CuInTeS [I212121], at 300 K; r2SCAN+rVV10; frequency below which heat is carried (50%): 32 cm-1; frequency below which heat is carried (90%): 62 cm-1
orthorhombic Sn$_2$PdLa [Cmcm]; r2SCAN (remark: has imaginary modes; without LO-TO splitting); highest zone-center phonon frequency: 206 cm⁻¹